DFT results

r2SCAN+rVV10 gives H2O adsorbed on bare Cu(111) (coverage 1.14 per nm², intact) a shortest bond from adsorbate O to surface Cu of 2.21 Å and a largest change in O-H bond length on adsorption of 0.007 Å.